Computed values

HSE06@PBE predicts that Sr2HfZrO6 (space group Pmna) has a calculated band gap of 5.64 eV.
HSE06@PBE predicts that Li6O2ClI (space group P4/mmm) has a calculated band gap of 5.86 eV.